First-principles data

| Formula | System | Method | W–Cl bond length (avg.) [Å] | Mean W–O(hydroxo) distance [Å] | no. of H-bonds donated to outer H₂O | Number of solute–outer water hydrogen bonds with the solute as acceptor |
|---|---|---|---|---|---|---|
| aqueous [WCl(OH)5]²⁻ | octahedral, triplet | B3LYP-D4/C-PCM with 12 explicit outer waters | 2.569 | 2.046 | 4 | 9 |